Computed values

crystal	symmetry	case	functional	remark	result
Mo(110), with half a layer of O in threefold hollows (2×1)	-	O atom (in C2H5O; bonded to C, and to 3 Mo of the surface) of reacted SiMe3(OEt) (split into C3H9Si (on O) and C2H5O (on Mo)), coverage 0.89 per nm²	RPBE ΔSCF on r2SCAN+rVV10 geometries	not checked against measurements; other products may be lower	core-level O 1s binding-energy shift (relative to O bonded to C and Si in gaseous SiMe3(OEt), after adding the adsorbate-free surface's work function) -0.39 eV
amorphous InGaZnO4 with 6.9 OH groups/nm²	-	O atom (in H3OSi; bonded to H and Si; accepting an H bond from O, donating an H bond to O) of the adsorbed product of the step O-SiH3* + H2O → O-SiH2(OH)* + H2 (earlier: SiH3(NiPr2) binds at O-H and loses NiPr2 as HNiPr2), coverage 0.86 per nm²	PBEsol ΔSCF on r2SCAN+rVV10 geometries	not checked against measurements; one small patch, and a learned potential made the glass; the surface is metastable, as it has a lower form; the product may have lower forms	core-level O 1s binding-energy shift (relative to O bonded to 2 H in gaseous H2O) -3.40 eV
amorphous Al2O3 on amorphous InGa3Zn2O8	-	O atom (bonded to 3 Al at 1.79 to 1.86 Å; 1.2 Å into the amorphous Al2O3 from the interface) in a stack	HSE06 ΔSCF	atoms' shifts narrowly missed their lab check; one small model of the interface; includes this model's interface dipole	core-level O 1s binding-energy shift (relative to the mean line inside the amorphous InGa3Zn2O8) 0.47 eV
A-lanthanum(III) oxide	-	Ge_{La}, charge -1, atom: O with 1 Ge at 1.91 Å and 3 La at 2.48 to 2.62 Å, 1.9 Å from the defect	r2SCAN ΔSCF	such values missed their lab check	core-level O 1s binding-energy shift (relative to the same site in the perfect crystal) 0.36 eV; core-level O 1s binding-energy shift (relative to the mean over O's sites in the perfect crystal) 0.49 eV; initial-state part of the O 1s shift (relative to the same site in the perfect crystal) 0.43 eV; final-state (screening) part of the O 1s shift (relative to the same site in the perfect crystal) -0.07 eV
uncovered (111) face of copper	-	O atom (in O2; bonded to O, and to Cu of the surface) of reacted O3 (split into O2 (on Cu) and O (on Cu)), coverage 1.14 per nm²	PBEsol ΔSCF on r2SCAN+rVV10 geometries	not checked against measurements; other products may be lower	core-level O 1s binding-energy shift (relative to O bonded to O in gaseous O3, after adding the adsorbate-free surface's work function) -6.70 eV
a-HfO2/a-InGaZn4O7 stack	-	O atom (bonded to 1 H at 0.97 Å, 2 Zn at 2.10 to 2.12 Å and 1 Hf at 2.25 Å; bonded to the added H; 1.3 Å into the amorphous InGaZn4O7 from the interface) at an O vacancy with added 2 H (charge +4; 1.2 Å into the amorphous InGaZn4O7 from the interface) in a stack	HSE06 ΔSCF	atoms' shifts narrowly missed their lab check; one small model of the interface; includes a wider rearrangement of the stack; the passivant doesn't stay bonded at the defect	core-level O 1s binding-energy shift (relative to the same atom without the defect) 2.95 eV
cubic yttrium(III) oxide	-	Zn_{Y}, charge -1, on the Y site with 6 O at 2.28 Å, atom: O with 3 Y at 2.22 to 2.29 Å and 1 Zn at 2.27 Å, 2.3 Å from the defect	PBEsol ΔSCF on r2SCAN geometries	such values missed their lab check	core-level O 1s binding-energy shift (relative to the perfect crystal) -0.61 eV
0.25 ML O(fcc)/Ir(111)-(2×2)	-	O atom (bonded to O, and to Ir of the surface) of intact adsorbed O2, coverage 0.98 per nm²	r2SCAN ΔSCF on r2SCAN+rVV10 geometries	not checked against measurements	core-level O 1s binding-energy shift (relative to O bonded to 2 H in gaseous H2O, after adding the adsorbate-free surface's work function) -3.57 eV; initial-state part of the O 1s shift (relative to O bonded to 2 H in gaseous H2O, after adding the adsorbate-free surface's work function) 2.61 eV; final-state (screening) part of the O 1s shift (relative to O bonded to 2 H in gaseous H2O, after adding the adsorbate-free surface's work function) -6.18 eV
low quartz (silicon(IV) oxide)	-	Na_{i}-B_{Si} pair, charge 0, atom: O with 1 B at 1.51 Å, 1 Si at 1.60 Å and 1 Na at 2.20 Å, 1.5 Å from the defect	r2SCAN ΔSCF	such values missed their lab check	core-level O 1s binding-energy shift (relative to the perfect crystal) -0.87 eV; initial-state part of the O 1s shift (relative to the perfect crystal) -0.73 eV; final-state (screening) part of the O 1s shift (relative to the perfect crystal) -0.14 eV
amorphous InGaZnO_x (In/Ga/Zn molar ratio 2/1/2)	-	O atom (of those within 4 Å) whose 1s level changes most at an O vacancy holding one H (charge +1)	LAK ΔSCF on r2SCAN geometries	not checked against measurements; a learned potential made the glass; without the cell's charged background, about 0.2 eV higher per unit of positive charge; some sites include a lasting rearrangement of the glass	core-level O 1s binding-energy shift (relative to its element's mean in the defect-free film, mean over 12 sites) 0.15 eV; core-level O 1s binding-energy shift (relative to its element's mean in the defect-free film, lowest of 12 sites) -0.45 eV; core-level O 1s binding-energy shift (relative to its element's mean in the defect-free film, highest of 12 sites) 0.87 eV
α-aluminium oxide	R-3c, No. 167	Hg_{Al}, charge -1, atom: O with 3 Al at 1.80 to 1.91 Å, 1 Hg at 2.08 Å and 1 O at 2.32 Å, 2.1 Å from the defect	r2SCAN ΔSCF	such values missed their lab check	core-level O 1s binding-energy shift (relative to the perfect crystal) -0.83 eV; initial-state part of the O 1s shift (relative to the perfect crystal) -0.48 eV; final-state (screening) part of the O 1s shift (relative to the perfect crystal) -0.35 eV
m-zirconium oxide	-	Ge_{Zr}-Cl_{O} pair, charge +1, on the O site with 3 Zr at 2.05 to 2.16 Å, atom: O with 1 Ge at 1.83 Å and 3 Zr at 2.13 to 2.30 Å, 1.8 Å from the defect	r2SCAN ΔSCF	such values missed their lab check	core-level O 1s binding-energy shift (relative to the same site in the perfect crystal) 0.95 eV; core-level O 1s binding-energy shift (relative to the mean over O's sites in the perfect crystal) 1.18 eV; initial-state part of the O 1s shift (relative to the same site in the perfect crystal) 0.72 eV; final-state (screening) part of the O 1s shift (relative to the same site in the perfect crystal) 0.23 eV
clean NiSi(010) surface (indexed in Pnma with b as the shortest axis)	-	O atom (bonded to Mo, and to Si of the surface; one of 2 alike) of intact adsorbed MoO2Cl2, coverage 0.89 per nm²	r2SCAN ΔSCF on r2SCAN+rVV10 geometries	not checked against measurements; the thin slab distorts; the surface is metastable, as it has a lower form	core-level O 1s binding-energy shift (relative to O bonded to Mo in gaseous MoO2Cl2, after adding the adsorbate-free surface's work function) -3.66 eV; initial-state part of the O 1s shift (relative to O bonded to Mo in gaseous MoO2Cl2, after adding the adsorbate-free surface's work function) -1.16 eV; final-state (screening) part of the O 1s shift (relative to O bonded to Mo in gaseous MoO2Cl2, after adding the adsorbate-free surface's work function) -2.50 eV
amorphous InGaZnO_x (In/Ga/Zn molar ratio 2/1/1)	-	O atom (neighbours Ga at 1.86 Å (which has 4 O), Ga at 1.87 Å (4 O), In at 2.12 Å (6 O)), defect-free, quenched sample 2	HSE06 ΔSCF on r2SCAN geometries	not checked against measurements; a learned potential made the glass	core-level O 1s binding-energy shift (relative to its element's mean in the defect-free film) 0.41 eV
orthorhombic Hf0.5Zr0.5O2(100)/amorphous SiO2 stack	-	O atom (bonded to 2 Zr at 2.04 to 2.08 Å and 1 Hf at 2.15 Å; 1.9 Å into the orthorhombic Hf0.5Zr0.5O2 from the interface) in a stack	r2SCAN ΔSCF on HSE06 geometries	atoms' shifts narrowly missed their lab check; one small model of the interface; the alloy is an ordered stand-in	core-level O 1s binding-energy shift (relative to the mean line inside the orthorhombic Hf0.5Zr0.5O2) -0.19 eV
amorphous gallium zinc oxide with an atomic Ga:Zn ratio of 1:1	-	O atom (of a hydroxyl; neighbours Ga at 1.83 Å (which has 4 O), Zn at 2.00 Å (4 O); H at 1.035 Å; 1.04 Å from the defect) at interstitial H (charge +1; as a hydroxyl; nearest metals Ga at 2.3 Å, Zn at 2.3 Å, Ga at 2.4 Å, Ga at 2.6 Å and Zn at 2.8 Å)	r2SCAN ΔSCF	a learned potential made the glass; without the cell's charged background, about 0.2 eV higher per unit of positive charge	core-level O 1s binding-energy shift (relative to its element's mean in the defect-free film) 1.05 eV
monoclinic-phase (001) HfO2 on top of a-SiO2	-	O atom (bonded to 1 Si at 1.61 Å and 1 Hf at 1.98 Å with an angle of 124°; 3.6 Å from the defect's centre; 0.1 Å into the amorphous SiO2 from the interface) at an O vacancy (charge -2; 1.8 Å into the monoclinic HfO2 from the interface) in a stack	r2SCAN ΔSCF on HSE06 geometries	atoms' shifts narrowly missed their lab check; one small model of the interface	core-level O 1s binding-energy shift (relative to the same atom without the defect) -1.41 eV
wurtzite zinc monoxide	P6_3mc, No. 186	As_{O}, charge -1, atom: O with 4 Zn at 1.95 to 2.00 Å, 3.4 Å from the defect	HSE06 ΔSCF on r2SCAN geometries	such values missed their lab check	core-level O 1s binding-energy shift (relative to the perfect crystal) -0.64 eV
Ta2O5 (amorphous) contacted on both sides by TiN(001)	-	O atom (bonded to 2 Ta at 1.80 to 2.13 Å with an angle of 145°; 3.7 Å into the amorphous Ta2O5 from the electrode's outer plane) in a stack	LAK ΔSCF on r2SCAN geometries	atoms' shifts narrowly missed their lab check; one small model of the interface; the shift's zero is unsure by a few tenths of an eV	core-level O 1s binding-energy shift (relative to the mean line 3 to 5.5 Å from the metal in the amorphous Ta2O5) -0.36 eV
amorphous In-Ga-Zn oxide (In:Ga:Zn = 3:1:2)	-	O atom (of those within 4 Å) whose 1s level changes most at an O vacancy (charge +2)	HSE06 ΔSCF on r2SCAN geometries	not checked against measurements; a learned potential made the glass; without the cell's charged background, about 0.2 eV higher per unit of positive charge; some sites include a lasting rearrangement of the glass	core-level O 1s binding-energy shift (relative to its element's mean in the defect-free film, mean over the 3 sites where it's bonded to 1 In, 1 Ga and 1 Zn) 0.36 eV
Si(100)-2×1 surface saturated with H–Si–Si–NH2 dimers, all oriented the same way within a row	-	O atom (in H2O, which has no bond to the surface; bonded to 2 H; accepting an H bond from N, donating an H bond to N) of reacted H2O2 (split into H2O (with no bond to the surface) and O (on Si)), coverage 0.85 per nm²	r2SCAN ΔSCF on r2SCAN+rVV10 geometries	not checked against measurements; other products may be lower	core-level O 1s binding-energy shift (relative to O bonded to H and O in gaseous H2O2) -4.35 eV; initial-state part of the O 1s shift (relative to O bonded to H and O in gaseous H2O2) -2.68 eV; final-state (screening) part of the O 1s shift (relative to O bonded to H and O in gaseous H2O2) -1.67 eV
SiO2/Si(001)	-	O atom (bonded to 2 Si at 1.63 to 1.65 Å with an angle of 136°; 2.8 Å from the defect's centre; 1.9 Å into the amorphous SiO2 from the interface) at a Si dangling bond (backed by three O) with added SH (charge 0; 3.3 Å into the amorphous SiO2 from the interface) in a stack	r2SCAN ΔSCF on HSE06 geometries	atoms' shifts narrowly missed their lab check; one small model of the interface	core-level O 1s binding-energy shift (relative to the same atom without the defect) 0.19 eV
bare C54-TiSi2(001)	-	O atom (bonded to N, and to Ti of the surface) of intact adsorbed N2O, coverage 0.64 per nm²	r2SCAN ΔSCF on r2SCAN+rVV10 geometries	not checked against measurements; the thin slab distorts; the surface is metastable, as it has a lower form; at best metastable, as a reacted form is lower	core-level O 1s binding-energy shift (relative to O bonded to N in gaseous N2O, after adding the adsorbate-free surface's work function) -6.97 eV; initial-state part of the O 1s shift (relative to O bonded to N in gaseous N2O, after adding the adsorbate-free surface's work function) -2.32 eV; final-state (screening) part of the O 1s shift (relative to O bonded to N in gaseous N2O, after adding the adsorbate-free surface's work function) -4.65 eV
amorphous In-Ga oxide (In:Ga = 3:1)	-	hydroxyl's O at interstitial H (charge -1; with two electrons trapped on metals)	HSE06 ΔSCF on r2SCAN geometries	a learned potential made the glass; without the cell's charged background, about 0.2 eV higher per unit of positive charge; most sites may ionize in a larger cell; some sites aren't minima in HSE06; some sites include a lasting rearrangement of the glass; most sites are probably less stable than at charge +1	core-level O 1s binding-energy shift (relative to its element's mean in the defect-free film, mean over 15 sites) 1.02 eV; core-level O 1s binding-energy shift (relative to its element's mean in the defect-free film, lowest of 15 sites) 0.35 eV; core-level O 1s binding-energy shift (relative to its element's mean in the defect-free film, highest of 15 sites) 1.98 eV; core-level O 1s binding-energy shift (relative to its element's mean in the defect-free film, mean over the 6 sites where it's bonded to 2 In) 0.76 eV; core-level O 1s binding-energy shift (relative to its element's mean in the defect-free film, mean over the 5 sites where it's bonded to 3 In) 1.05 eV
amorphous indium zinc oxide with an atomic In:Zn ratio of 1:3	-	O atom (neighbours Zn at 2.04 Å (which has 4 O), In at 2.15 Å (5 O), In at 2.18 Å (5 O), In at 2.26 Å (6 O)), defect-free, quenched sample 4	LAK ΔSCF on r2SCAN geometries	not checked against measurements; a learned potential made the glass	core-level O 1s binding-energy shift (relative to its element's mean in the defect-free film) 0.62 eV
amorphous InGaZnO_x (In/Ga/Zn molar ratio 1/1/2)	-	O atom (neighbours Ga at 1.87 Å (which has 4 O), Zn at 1.91 Å (5 O), In at 2.13 Å (4 O), Zn at 2.16 Å (3 O); 2.5 Å from the defect) at interstitial H (charge -1; as H on metal; nearest metals Zn at 1.7 Å, Zn at 1.9 Å, In at 2.2 Å, Zn at 2.7 Å and Ga at 3.5 Å)	LAK ΔSCF on r2SCAN geometries	not checked against measurements; a learned potential made the glass; usually not the lowest form at this charge; without the cell's charged background, about 0.2 eV higher per unit of positive charge	core-level O 1s binding-energy shift (relative to its element's mean in the defect-free film) 0.20 eV
α-tin(II) oxide	P4/nmm, No. 129	H_{i}, charge +1, atom: O with 1 H at 0.99 Å and 3 Sn at 2.24 to 2.34 Å, 1.0 Å from the defect	HSE06 ΔSCF on r2SCAN geometries	such values missed their lab check	core-level O 1s binding-energy shift (relative to the perfect crystal) 1.60 eV
amorphous gallium zinc oxide with an atomic Ga:Zn ratio of 1:2	-	O atom (neighbours Ga at 1.82 Å (which has 4 O), Ga at 1.89 Å (4 O), Zn at 1.93 Å (4 O); 3.48 Å from the defect) at interstitial H (charge -1; as H on metal; nearest metals Zn at 1.7 Å, Zn at 1.7 Å, Zn at 2.8 Å, Ga at 2.8 Å and Zn at 3.1 Å)	LAK ΔSCF on r2SCAN geometries	not checked against measurements; a learned potential made the glass; usually not the lowest form at this charge; without the cell's charged background, about 0.2 eV higher per unit of positive charge	core-level O 1s binding-energy shift (relative to its element's mean in the defect-free film) 0.07 eV
amorphous Al2O3 between W(110) electrodes	-	O atom (bonded to 3 Al at 1.85 to 1.86 Å; 4.0 Å into the amorphous Al2O3 from the electrode's outer plane) in a stack	LAK ΔSCF on r2SCAN geometries	atoms' shifts narrowly missed their lab check; one small model of the interface; the stack has a lower, rebuilt form; the shift's zero is unsure by a few tenths of an eV	core-level O 1s binding-energy shift (relative to the mean line 3 to 5.5 Å from the metal in the amorphous Al2O3) -0.11 eV
amorphous In2O3	-	O atom (neighbours In at 2.03 Å (which has 5 O), In at 2.19 Å (6 O), In at 2.21 Å (6 O), In at 2.22 Å (5 O); 2.58 Å from the defect) at an O vacancy (charge +2; the missing O was bonded to 4 In; nearest metals In at 1.9 Å, In at 2.3 Å, In at 2.6 Å, In at 2.8 Å and In at 3.0 Å)	HSE06 ΔSCF on r2SCAN geometries	not checked against measurements; a learned potential made the glass; without the cell's charged background, about 0.2 eV higher per unit of positive charge	core-level O 1s binding-energy shift (relative to its element's mean in the defect-free film) 0.85 eV
Si(110)/SiO2/HfO2 stack	-	O atom (bonded to 2 Si at 1.64 Å with an angle of 129°; 3.0 Å from the defect's centre; 1.5 Å into the amorphous SiO2 from the Si/SiO2 interface at the channel's upper face) at a Si dangling bond (backed by three Si, a centre of the Pb family) (charge 0; spin moment 1 μB; 0.9 Å into the Si from the Si/SiO2 interface at the channel's upper face) in a stack	HSE06 ΔSCF	atoms' shifts narrowly missed their lab check; one small model of the interface; the mean of any spin-split line	core-level O 1s binding-energy shift (relative to the same atom without the defect) 0.09 eV
a-SiO2 on a-InGaZnO4 (model 2)	-	O atom (bonded to 2 Si at 1.67 to 1.72 Å and 1 In at 2.28 Å; 4.9 Å from the defect's centre; 1.8 Å into the amorphous SiO2 from the interface) at an O vacancy (charge +2; 0.4 Å into the amorphous SiO2 from the interface) in a stack	r2SCAN ΔSCF on HSE06 geometries	atoms' shifts narrowly missed their lab check; one small model of the interface; includes a wider rearrangement of the stack	core-level O 1s binding-energy shift (relative to the same atom without the defect) 1.46 eV